Calculations on tetragonal NaSiBO₄ (space group No. 82) with r2SCAN meta-GGA yield a voltage to remove the most loosely bound sodium atom of 5.40 V, a volume occupied by the most loosely bound sodium atom of -0.9 Å³, a sodium binding energy (weakest-bound atom) of 5.40 eV, a change in total magnetization of the cell upon extraction of one sodium atom of 1 Bohr magnetons and a Na deintercalation onset voltage of 5.40 V. Calculations on triclinic Na₂₆ScNb₇O₃₂ (space group No. 1) with r2SCAN meta-GGA yield a voltage to remove the most loosely bound sodium atom of 1.33 V, a volume occupied by the most loosely bound sodium atom of 13.6 Å³, a sodium binding energy (weakest-bound atom) of 1.33 eV and a Na deintercalation onset voltage of 1.33 V.